When Ta5NbP6 in P-6, hexagonal is calculated with DFT (PBE), the volume is 18.2 Å³/atom.

We ran DFT (PBEsol) on monoclinic ZrO2 in P21/c (+0.8% biaxial strain in the (010) plane) (remark: doubtful) and found that its electron effective mass is 1.70 m_e.

We ran PBE+D3(BJ) on α-PbO2-type ZnF2 and found that its electron effective mass is 0.43 m_e.

When Ga8As7P in P3m1 (-0.8% biaxial strain in the (0001) plane) is calculated with HSE06@PBE, the theoretical smallest direct gap is 1.446 eV.

When Bi in Im-3m, cubic is calculated with LAK (remark: doubtful: it includes the strain energy of another functional's geometry), the energy relative to the C2/m structure is 184.9 meV/atom.

We ran DFT (PBEsol) on SrCaZr2O6 in I-42m, tetragonal (under uniaxial strain of +2% in the [001] direction, other dimensions fixed) and found that its mean distance to the nearest neighbour is 2.187 Å, its shortest distance from O to its first shell of neighbours is 2.087 Å and its longest distance from O to its first shell of neighbours is 2.113 Å.

We ran PBEsol+U on Ba2SrTi3O9 in Cmmm, orthorhombic (ε_[100] = +1.6%, uniaxial) and found that its theoretical band gap is 2.19 eV.

We ran GW (G0W0@PBE) on LaAlO3 in P3m1, trigonal and found that its theoretical band gap is 3.15 eV. Measurements on LaAlO3 (amorphous) find a band gap of 5.6 eV.

We ran DFT (PBEsol) on Zr3TiO8 in Amm2 (at 12 GPa) and found that its electron effective mass is 1.12 m_e.

We ran PET-OMat-S (machine-learned potential) on TiFeO3 in R3c, rhombohedral (biaxial ε∥ = +0.75%, (0001) plane) and found that its energy relative to the unstrained cell is 1.048 meV/atom and its mean in-plane stress, positive in tension is 2.134 GPa.

We ran DFT (LDA) on Mn2PBr in P3m1, trigonal (remark: doubtful: the cell isn't fully relaxed) and found that its formation energy is -0.05 eV/atom.

We ran LAK on Al3B3N5P in Amm2, orthorhombic and found that its density of states within about 0.4 eV of the Fermi level is 0.071 states/eV per atom.

We ran DFT (PBEsol) on SnSiO4 in C2/m, monoclinic (biaxial ε∥ = +1%, (100) plane) and found that its longest distance from Sn to its first shell of neighbours is 1.939 Å and its strain normal to the (100) plane is -0.643 %.

We ran DFT (PBEsol) on CdInAlO4 in R3m, rhombohedral (biaxial ε∥ = +0.8%, (11-20) plane) and found that its theoretical band gap is 0.94 eV.

We ran DFT (r2SCAN) on NaBiSe2 in R-3m, rhombohedral and found that its theoretical smallest direct gap is 1.611 eV.

When a freestanding sheet of TaMoSeTe3 is calculated with LDA+SOC (remark: doubtful), the work function is 5.17 eV.